First-principles data

With DD-PBE0 on r2SCAN geometries, we obtain for Sn_i in amorphous Si4O5N2 (energetically preferred site of each cell, arithmetic mean over cells) (remark: not checked against measurements; a learned potential made the glass; charge or spin leaves the guest in some cells) a charge-state transition level (2+/+) referenced to the VBM of 3.44 eV and a charge-state transition level (+/0) referenced to the VBM of 3.76 eV. With HSE06 ΔSCF on r2SCAN geometries, we obtain for an O atom (neighbours Zn at 1.80 Å (which has 3 O), Ga at 1.91 Å (4 O), Zn at 2.08 Å (4 O); 2.21 Å from the defect) at an O vacancy (charge +2; the missing O was bonded to 1 Ga and 3 Zn; nearest metals Ga at 2.0 Å, Zn at 2.1 Å, Zn at 2.6 Å, Zn at 2.7 Å and Ga at 3.2 Å) in amorphous Ga-Zn-O with Ga:Zn = 1:5 (remark: not checked against measurements; a learned potential made the glass; without the cell's charged background, about 0.2 eV higher per unit of positive charge) a XPS chemical shift ΔEb of the O 1s level relative to its mean in the defect-free film of 0.96 eV. With B2GP-PLYP-D3(BJ)//ωB97X-D3(BJ), we obtain for the gas-phase dissociative electron attachment e⁻ + AsMe2(OSiMe3) → AsMe2⁻ + OSiMe3 (remark: not checked against measurements) a minimum energy thermochemically required for the reaction at 0 K of 3.23 eV. Calculations on the gas-phase reaction Si(OCH3)4 + HCl → SiCl(OCH3)3 + CH3OH with PW6B95-D3(BJ)//ωB97X-D3(BJ) yield a 298 K reaction enthalpy of 8.4 kJ/mol. With rev-vdW-DF2, we obtain for the elementary step RhCl(CO)2* + * → RhCl(CO)* + CO* on Rh(100) (remark: this method missed its lab check; it probably has a faster way to split) a transition-state energy relative to the adsorbed reactant of 0.05 eV and an apparent activation energy relative to the gas-phase reactant of -3.97 eV. Calculations on a near-interfacial germanium vacancy in a SiO2/Si0.75Ge0.25 heterostructure ((001) orientation, Si0.75Ge0.25 strained to match Si) (6.1 angstroms inside the Si0.75Ge0.25 from interface 2, at a site with 1 Ge and 3 Si bonds) with TASK (remark: one site in one model; a nearby site is lower; a lower state of another sort isn't counted; not converged with the cell's size; the same calculation in HSE06 missed its lab check) yield an effective Hubbard correlation energy U of the defect at charge 0 of 0.54 eV and an effective Hubbard correlation energy U of the defect at charge -1 of 0.26 eV. With HSE06 ΔSCF on r2SCAN geometries, we obtain for a Ga atom (neighbours O at 1.83, 1.88 and 1.90 Å; H at 1.56 Å; nearest metal Ga at 3.00 Å; 1.56 Å from the defect) at interstitial H (charge -1; as H on metal; nearest metals Ga at 1.6 Å, Ga at 2.7 Å, Zn at 3.0 Å, Zn at 3.0 Å and Ga at 3.1 Å) in amorphous Ga-Zn oxide (Ga:Zn = 2:1) (remark: not checked against measurements; a learned potential made the glass; usually not the lowest form at this charge; without the cell's charged background, about 0.2 eV higher per unit of positive charge) a XPS chemical shift ΔEb of the Ga 2p level relative to its mean in the defect-free film of -0.51 eV. With LAK on r2SCAN geometries, we obtain for an O atom (bonded to 1 In, 1 Ga and 2 Zn; 2.84 Å from the defect) at an O vacancy with one H 2.1 Å away (charge -1; as H on metal; the missing O was bonded to 2 Ga and 1 Zn; the metals nearest to the vacant site are Ga at 1.4 Å, Ga at 1.4 Å, Zn at 2.1 Å, In at 3.1 Å and Zn at 3.1 Å) in amorphous In-Ga-Zn-O (In:Ga:Zn = 1:1:2) (remark: such values missed their lab check; a learned potential made the glass; metals trap two of the electrons, and in HSE06 such forms are almost never as stable as charge +1) a ¹⁷O quadrupolar coupling constant C_Q of -2.97 MHz. With rev-vdW-DF2//r2SCAN+rVV10, we obtain for the reaction Cu(tfac)* + Cl* + Htfac(g) → Cu(tfac)2* + HCl(g) (tfac = trifluoroacetylacetonate) at a top Cu atom (originally bonded to 4 Cl) on CuCl2(001) (1.67 nm² cell) (remark: not checked against measurements; a lower magnetic state may exist; a state is an ion pair, not a neutral adsorbed molecule; its electronic state is in doubt) a ΔE_rxn for the ligand-uptake step of 0.03 eV. With HSE06 ΔSCF on r2SCAN+rVV10 geometries, we obtain for an F atom (in F5W; bonded to W; F-W 1.84 Å; one of 2 alike) of the adsorbed product of the step O-H* + WF6 → O-WF5* + HF on hydroxylated bixbyite In2O3(111), with 3.4 bridging OH per nm² (coverage 0.56 per nm²) (remark: not checked against measurements; the product may have lower forms; less sure, as electrons probably drifted into a level that the hole pulls down) a F 1s binding energy shift relative to F bonded to W in gas-phase WF6 of -2.65 eV. Calculations on the addition MoO2(acac)2(g) + HI(g) → MoO(acac)2(OH)I(g) (acac: acetylacetonate) with ωB97X-D3(BJ) yield a singlet TS entropy relative to isolated reactants (T = 298 K, p = 1 bar) of -161.8 J/(mol K) and a zero-point vibrational energy contribution to the enthalpy of activation from separated reactants along the singlet path of 11.8 kJ/mol. Calculations on an N atom (in C12H30N4W; bonded to 2 C and W, and to Hf of the surface; N-C 1.47 to 1.48 Å, N-W 2.17 Å, N-surface Hf 2.47 Å) of reacted W(NtBu)2(NMe2)2 (turned into C12H31N4OW (with OH from the slab, on Hf and O)) on OH-terminated m-HfO2(-111) (terminal OH: 2.3 nm⁻², bridging OH: 2.3 nm⁻²) (surface coverage 0.57 nm⁻²) with r2SCAN ΔSCF on r2SCAN+rVV10 geometries (remark: not checked against measurements; other products may be lower) yield a N 1s core-level shift relative to N bonded to 2 C and W in gas-phase W(NtBu)2(NMe2)2 of -0.34 eV, an initial-state part of the N 1s shift (relative to N bonded to 2 C and W in gaseous W(NtBu)2(NMe2)2) of 0.69 eV and a final-state (screening) part of the N 1s shift (relative to N bonded to 2 C and W in gaseous W(NtBu)2(NMe2)2) of -1.03 eV. With RPBE, we obtain for Hf at the symmetric [1-100] tilt grain boundary with (11-22) boundary plane in hcp Ru (solute concentration at the boundary of 1 atom/0.95 nm²) (remark: only its sign in r2SCAN was checked against measurements) a Δ(2γ_int) per solute atom in the Rice-Wang model, solute at its most stable site on either fracture surface (negative = embrittling) of -0.48 eV. With RPBE on r2SCAN geometries, we obtain for the recoil ejection of Ge from the surface of O/Ge(100) at a coverage of 3.1 nm⁻² (substrate initially bare with p(2×2) buckled dimers) (kick along the outward normal to the Ge atom, which has 1 Ge-Ge and 3 Ge-O bonds to the surface and is outermost, 1.28 nm² cell at 0 K) (remark: the same calculation in r2SCAN missed its lab check on differences between elements' cohesive energies) an unrelaxed binding energy of Ge (cost of removal as a neutral atom, all atoms fixed) of 6.18 eV. Calculations on an ordered monolayer of the carboxylic acid C19H38O2 (R-COOH → RCOO* + ½ H2, R = octadecyl) on clean niobium (110) surface with BEEF-vdW on rev-vdW-DF2 geometries (remark: not checked against measurements; a small difference, which magnifies errors; at one density or more, a carboxylate has bent over, and binds through its carbon too) yield a reaction energy per additional molecule as coverage goes from 3.72 to 4.34 nm⁻² (negative if favourable) of -3.8 eV and a reaction energy per additional molecule as coverage goes from 4.34 to 5.21 nm⁻² (negative if favourable) of -0.2 eV. With LAK ΔSCF on r2SCAN geometries, we obtain for an O atom (neighbours Ga at 1.88 Å (which has 4 O), Ga at 1.98 Å (4 O), Zn at 2.10 Å (4 O), In at 2.18 Å (5 O); 2.41 Å from the defect) at an O vacancy holding one H (charge +1; as H on metal; the missing O was bonded to 2 In, 1 Ga and 1 Zn; nearest metals Ga at 1.6 Å, Zn at 2.1 Å, In at 2.4 Å, In at 2.5 Å and Ga at 3.2 Å) in amorphous In-Ga-Zn-O (In:Ga:Zn = 4:1:1) (remark: not checked against measurements; a learned potential made the glass; without the cell's charged background, about 0.2 eV higher per unit of positive charge) a XPS chemical shift ΔEb of the O 1s level relative to its mean in the defect-free film of 1.22 eV. With rev-vdW-DF2, we obtain for the reaction MoF5(g) + 5/3 NH3(g) → MoN(s) + 1/3 N2(g) + 5 HF(g) (remark: this method missed its lab check, putting depositions too far uphill) a ΔE_elec of reaction of 0.88 eV, a Gibbs reaction energy at 200 °C, all gases at 1 bar each of -0.74 eV, a Gibbs reaction energy at 300 °C, all gases at 1 bar each of -1.04 eV and a Gibbs reaction energy at 400 °C, all gases at 1 bar each of -1.34 eV. With PBEsol ΔSCF on r2SCAN+rVV10 geometries, we obtain for a surface Ta atom (bonded to H and 3 N, and to N and C of the adsorbate; level with the adsorbate-free surface's top heavy atom; one of 2 alike) beside reacted SiMe2(NMe2)2 (split into C4H12NSi (on Ta) and C2H6N (on Ta)) on bare θ-TaN(0001), ending in Ta (surface coverage 1.12 nm⁻²) (remark: its lab check passed, but had no case like this; the surface is metastable, as it has a lower form; its calibration, in a metal, may not carry over; other products may be lower) a Ta 4f7/2 binding energy (referenced to the Fermi level, calibrated to one measured line) of 22.85 eV. With r2SCAN on HSE06 geometries, we obtain for Li on Ga's site next to Sc on Ga's site in wurtzite GaN (space group P63mc) (charge -1, spin 1/2, about C1 symmetry, nucleus: N with 4 Ga at 1.95 to 1.96 Å, 2.99 Å from the atom with the most spin) (remark: in a test radical the isotropic part was over 25% off the all-electron value) an isotropic hyperfine parameter A_iso of ¹⁴N of 4.79 MHz and a dipolar hyperfine coupling T of ¹⁴N (A∥ = A_iso + 2T) of 2.84 MHz. With RPBE, we obtain for Sn replacing Al at the coincident-site interface formed by Al-terminated θ-CuAl2(001) and TiN(001) (1 solute per 0.72 nm², 1:4 surface unit cell match, twist angle 0°, TiN strain 0.3% and 0.3%) (remark: the same calculation in r2SCAN missed its lab check; an idealized interface, with no sites tried inside the TiN) a ΔW_sep per solute atom (Rice-Wang), solute on the CuAl2 fracture surface, negative for embrittlement of -0.97 eV. Calculations on Si nitride Si-N bond cleavage by HF2⁻ (Si(NH2)3-NH2 cluster, aqueous phase) (6 additional explicit water molecules, 1 M etchant, associative pathway, not the lowest path found) with LC-ωPBE-D3(BJ)/SMD//B3LYP-D4 (remark: this method missed its lab check; ωB97M-V's Si-N barriers are far below those from measured etch rates) yield a largest free energy barrier at 25 °C measured from the reactants or any preceding minimum of 28.8 kJ/mol. Calculations on Ta(CH3)3Cl2* on Si-terminated TaSi2(10-12) precovered by CH3* at 6.5 nm⁻² (surface cell area 1.53 nm²) with rev-vdW-DF2 (remark: the surface itself rearranges) yield a largest Ta-C bond length inside the adsorbate of 2.15 Å and a largest Ta-Cl bond length inside the adsorbate of 2.34 Å. With r2SCAN on HSE06 geometries, we obtain for Mg on Zr's site next to a vacancy of O in monoclinic ZrO2 (space group P21/c) (charge -1, spin 1/2, on the O site with 3 Zr at a mean 2.09 Å, about C1 symmetry, nucleus: O with 4 Zr at 2.12 to 2.27 Å, 4.95 Å from the atom with the most spin) (remark: the sign means little, as η is near 1) an oxygen-17 quadrupole coupling constant (QCC) of -0.70 MHz. Calculations on a Ga atom (neighbours O at 1.77, 1.85, 1.89 and 1.94 Å; nearest metal Ga at 2.79 Å; 2.57 Å from the defect) at an O vacancy (charge +2; the missing O was bonded to 3 Ga; nearest metals Ga at 1.6 Å, Ga at 2.2 Å, Ga at 2.6 Å, Ga at 3.3 Å and Ga at 3.4 Å) in amorphous Ga-Zn-O with Ga:Zn = 5:1 with r2SCAN ΔSCF (remark: not checked against measurements; a learned potential made the glass; includes a lasting rearrangement of the glass; without the cell's charged background, about 0.2 eV higher per unit of positive charge) yield a XPS chemical shift ΔEb of the Ga 2p level relative to its mean in the defect-free film of 0.35 eV.